[DFT (r2SCAN)] Z-phase NbCrN (remark: without LO-TO splitting): highest zone-center phonon = 573 cm⁻¹
[evGW@r²SCAN] cubic B1 C4 Cu1 N4 in P4̄3m, -0.8% (001) biaxial strain: computed smallest direct gap = 6.477 eV
[DFT (PBEsol)] orthorhombic Se1 Te3 Zn4 in Pmm2: elastic Debye temperature = 234.7 K
[DFT (PBEsol)] monoclinic Cd1 In3 Mg2 Sc6 in C2/m, (100) plane strained biaxially by +2.4%, remaining dimensions unchanged: density of states within about 0.4 eV of the Fermi level = 0.923 states/eV per atom, energy relative to the unstrained cell = 11.93 meV/atom, mean in-plane stress, positive in tension = 3.421 GPa